First-principles data

According to DD-RSH-CAM+SOC, Ag2PbSiS2Se2 (Fmm2) has a calculated direct band gap of 1.971 eV.

According to HSE12s, LaAlCO (P63mc) has a calculated direct band gap of 2.288 eV.

At the GW (G0W0@r²SCAN) level, ScTaO4 (I41/a) shows a calculated direct band gap of 5.997 eV.

According to revM11, C40 CrSi2 (-1.5% (0001) biaxial strain, out-of-plane dimension fixed) has a calculated direct band gap of 6.344 eV. As measured, unstrained CrSi2 (P6222) has a smallest direct gap of 0.67 eV (optical absorption).

At the HSE level, Mg4InGaAs2N8 (Pm) (fixed Mg4InGaSb2N8 cell) shows a calculated direct band gap of 2.717 eV.

According to HSE, BaMgZrSe4 (P4/nbm) has a calculated direct band gap of 3.322 eV.

According to AM05, Ca3Ga2O6 (I4/mmm) (pressurized to 9 GPa) has a calculated direct band gap of 2.884 eV.

At the evGW0@r²SCAN level, GaGeIO6 (P312) (fixed GaPbIO6 cell) shows a calculated direct band gap of 4.094 eV.